MgCdZnS3 in P3m1, Br substituting for S (next to 3 Cd and 3 Zn), 1 in 12; PBEsol; substitutional energy 0.32 eV
Ga3Al4As7 in Cm, #8, magnesium on the gallium site (Mg_Ga) (site 2 of 3), site fraction 1/9; PET-OMAD-S (machine-learned potential); substitutional energy 0.31 eV
ordered In0.5Al0.5P in P-4m2, #115, germanium on the aluminum site (Ge_Al), site fraction 1/8; PBE+D3(BJ) (remark: doubtful: it includes the strain energy of another functional's geometry); substitutional energy 2.02 eV
ordered Ta0.25Nb0.75C in Pmm2, #25, titanium on the tantalum site (Ti_Ta), site fraction 1/4; PET-OMAD-S (machine-learned potential); substitutional energy -0.43 eV
ordered W0.5Mo0.5Se2 in P-6m2, #187, antimony on the tungsten site (Sb_W), 1-in-4 doping, with +2.4% equibiaxial strain parallel to (0001); PET-OMat-S (machine-learned potential) (remark: doubtful: it includes the strain energy of another functional's geometry); substitutional energy 4.27 eV
IrPd2 in P-3m1, #164, copper on the iridium site (Cu_Ir), site fraction 1/9; MACE-MPA-0 (machine-learned potential); substitutional energy -0.17 eV
BiTaS4 in P-6m2, #187, tin on the bismuth site (Sn_Bi), site fraction 1/4; PBE+D3(BJ); substitutional energy -0.98 eV
SrBe3O4 in P-62c, #190, barium on the strontium site (Ba_Sr), site fraction 1/6; PET-OMat-S+D3(BJ) (machine-learned potential); substitutional energy 0.41 eV
TiMoSi in Ima2, #46, aluminum on the silicon site (Al_Si), site fraction 1/8; PBE; substitutional energy 1.25 eV
CeLaRu4 in F-43m, Ba substituting for Ce, 1 in 4; PET-OMat-S (machine-learned potential); substitutional energy 2.58 eV
A15 V3Al, cadmium on the aluminum site (Cd_Al), site fraction 1/8; PBEsol; substitutional energy 1.48 eV
antimonic oxide in Cmcm, #63, fluorine on the oxygen site (F_O) (site 3 of 3), site fraction 1/30; SevenNet-l3i5+D3(BJ) (machine-learned potential); substitutional energy -0.31 eV
ordered HfS0.5Se0.5Te in Cm, #8, iodine on the sulfur site (I_S) (site 2 of 2), site fraction 1/4; optB88-vdW (remark: doubtful: it includes the strain energy of another functional's geometry); substitutional energy 1.17 eV
InCu3O2 in R-3m, #166, zinc on the copper site (Zn_Cu), site fraction 1/12; PBE; substitutional energy 0.12 eV
ordered CuIn0.5Ga0.5Se2 in I-4, #82, cadmium on the gallium site (Cd_Ga), site fraction 1/4; PBE+D3(BJ) (remark: doubtful: it includes the strain energy of another functional's geometry); substitutional energy 0.54 eV
silicon(IV) oxide in P6_322, #182, tin on the silicon site (Sn_Si), site fraction 1/12; r2SCAN (remark: doubtful: it includes the strain energy of another functional's geometry); substitutional energy 5.04 eV
LuGaAl2O6 in R3, #146, silicon on the gallium site (Si_Ga), site fraction 1/4; PBE; substitutional energy 0.96 eV
ordered Na1.5Li1.5Bi in P-6m2, #187, tellurium on the bismuth site (Te_Bi) (next to 2 Li and 9 Na), site fraction 1/6; PBE; substitutional energy -0.71 eV
HfSc3N4 in Pm-3m, #221, oxygen on the nitrogen site (O_N) (next to 2 Hf and 4 Sc), site fraction 1/16; SevenNet-0 (machine-learned potential); substitutional energy -2.11 eV
TaNbCN in Pm, #6, tungsten on the niobium site (W_Nb) (site 3 of 3), site fraction 1/6; PBE (remark: doubtful: it includes the strain energy of another functional's geometry); substitutional energy 1.93 eV
ordered Cd0.5Zn0.5Te in P3m1, #156, mercury on the cadmium site (Hg_Cd) (site 3 of 3), site fraction 1/12; PBE+D3 (remark: doubtful: it includes the strain energy of another functional's geometry); substitutional energy 0.68 eV
Ga2Al4As2PSb3 in Pm, #6, silicon on the gallium site (Si_Ga) (next to 1 As, 1 P and 2 Sb), site fraction 1/4; vdW-DF-cx (remark: doubtful: it includes the strain energy of another functional's geometry); substitutional energy 1.14 eV
skutterudite EuRu4P12, osmium on the ruthenium site (Os_Ru), site fraction 1/8; SevenNet-0 (machine-learned potential); substitutional energy 0.25 eV
chalcostibite copper antimony disulphide, lead on the antimony site (Pb_Sb), site fraction 1/8; PBEsol (remark: doubtful: it includes the strain energy of another functional's geometry); substitutional energy -0.08 eV